{"compound": "an isolated pair of neutral Mg and Re atoms", "system": "lowest electronic state found, relative to the separate atoms", "method": "scalar-relativistic LDA", "remark": "not checked against measurements", "E_int at R = 0.25 Å [eV]": 8520.4, "E_int at R = 0.3 Å [eV]": 5413.3, "E_int at R = 0.35 Å [eV]": 3613.2, "E_int at R = 0.4 Å [eV]": 2512.6, "E_int at R = 0.45 Å [eV]": 1795.5, "E_int at R = 0.5 Å [eV]": 1301.8}
{"compound": "O/Ru(101̄0) with 26.2 O atoms nm⁻² adsorbed on the originally clean surface", "system": "0.92 nm² slab cell", "method": "r2SCAN+rVV10", "remark": "a rebuilt layer, which a real surface needn't reach; r2SCAN+rVV10's magnetism here may be an artefact", "mean net atomic charge (Bader) before modification, surface Ru that gains 1 added O neighbors [e]": 0.05, "avg. Bader partial charge, surface Ru carrying 1 added O, after modification [e]": 0.24, "average initial length of the Ru–Ru back bonds left unbroken by the modification, for surface Ru atoms that bond to 1 added O [Å]": 2.668, "final mean length of surviving Ru–Ru back bonds at surface Ru coordinated by 1 added O [Å]": 2.658}
{"compound": "HCl/amorphous HfO₂ adsorption system with a bare substrate", "system": "coverage 0.84 per nm², reacted: split into Cl (on Hf) and H (on O), 1 Cl-H bond opened", "method": "r2SCAN+rVV10", "remark": "not checked against measurements; one small patch, and a learned potential made the glass; other products may be lower", "reactive adsorption energy from the gas (negative if exothermic) [eV]": -2.73}
{"compound": "In-Ga-Zn oxide (amorphous, 4:2:3 metal atomic ratio)", "system": "O atom (bonded to 2 In and 2 Zn; 2.68 Å from the defect) at an O vacancy (charge +2; the missing O was bonded to 2 In and 1 Ga; nearest metals In at 2.3 Å, In at 2.3 Å, Ga at 2.4 Å, Zn at 2.6 Å and Zn at 3.4 Å)", "method": "HSE06 on r2SCAN geometries", "remark": "such values missed their lab check; a learned potential made the glass; the sign means little, as η is near 1", "NQCC C_Q for ¹⁷O [MHz]": -3.04}
{"compound": "F on O's site in a stack of orthorhombic Hf0.5Zr0.5O2 between TiN(111) electrodes", "system": "1.4 Å from the electrode's outer plane at interface 2, at a site bonded to 2 Hf + 3 Ti, 6.3×10¹³ per cm²", "method": "GGA-PBEsol", "remark": "one site in one model; the defect moves or rebonds away from this site; the oxide holds a little charge at the Fermi level; only its sign was checked against measurements", "ΔΦB,n (> 0 when the effective work function increases) [eV]": 0.00}
{"compound": "amorphous SiC:H with a hydrogen content of 42 at.% (simulation cell Si₄₀C₄₄H₆₀)", "system": "reaction Si-CH3 + H2 → Si-H + CH4 of one molecule with one Si-CH3 bond, one representative site: d(Si–C) = 1.86 Å, attacked Si neighbors 4 C, leaving C neighbors 3 H + 1 Si, ∠Si–C–X = 107°, 113°, 114° from this bond", "method": "PBE0-D3(BJ) on r2SCAN+rVV10 geometries", "remark": "barely checked against measurements; the glass is a bond-switching model; other bonds change too; probably about 0.2 eV too low, to judge by coupled cluster on molecules", "energy of the transition state with respect to the separated reactants (free molecule and glass) [eV]": 2.87, "E_act with respect to the molecule's most favorable state next to the bond [eV]": 2.95}
{"compound": "In₂O₃ (amorphous)", "system": "O atom (neighbours In at 2.06 Å (which has 6 O), In at 2.07 Å (5 O), In at 2.23 Å (6 O)), defect-free, melt-quenched sample 4", "method": "r2SCAN ΔSCF", "remark": "not checked against measurements; a learned potential made the glass", "XPS chemical shift ΔEb of the O 1s level relative to its mean in the defect-free film [eV]": -0.27}
{"compound": "ZnInGaO4", "space_group": "R3m", "system": "Ge on In's site, ordered model, charge +1, no free-carrier scattering, 1e20 defects/cm³, averaged over directions", "method": "PBEsol (partly with r2SCAN force constants) + T-matrix and Boltzmann transport", "remark": "the same calculation in r2SCAN missed its lab check on dopants that give free carriers; the real, disordered material conducts heat much less well", "lattice thermal conductivity κL at 300 K in the mass-only approximation for defect scattering [W/m-K]": 22.7}
{"compound": "Si at an Ta site in a-Ta₅₀Si₂₀N₃₀", "system": "arithmetic mean over sites", "method": "RPBE on r2SCAN geometries", "remark": "not checked against measurements; a learned potential made the glass; some hops differ from the host atom's; some hops end in hardly any well; only 2 sites gave a value; sites were chosen for an easy hop of the host's atom", "Ea(vacancy hop) − Ea(Ta self-hop), from barrier difference minus vacancy binding [eV]": -1.27}
{"compound": "splitting of adsorbed SiFI₂ into adsorbed SiFI and one iodine adatom on the silicon-terminated (101̄1) plane of hexagonal MoSi₂", "method": "rev-vdW-DF2", "remark": "this method missed its lab check; an adsorbate has partly split; the surface itself rearranges", "activation barrier relative to the adsorbed reactant [eV]": 0.18}
{"compound": "β-Si3N4", "space_group": "P63/m", "system": "S on N's site, charge -2, spin 1/2, on the N site with 3 Si at a mean 1.74 Å, about C1 symmetry", "method": "DD-PBE0 on HSE06 geometries", "remark": "this charge is never the stable one", "net unpaired spin on all nitrogen atoms combined [electrons]": 0.23, "net unpaired spin on all sulfur atoms combined [electrons]": 0.14, "net unpaired spin on all silicon atoms combined [electrons]": 0.63}
{"compound": "coherent epitaxial Zn layer on clean TiC(100)", "system": "θ = 2 ML", "method": "r2SCAN+rVV10", "Φ [eV]": 4.20, "shortest interfacial bond length to substrate C [Å]": 2.03, "Bader charge per atom in the first layer [e]": 0.11, "top-layer spin magnetic moment per atom (Hirshfeld, absolute value) [Bohr magnetons]": 0.00}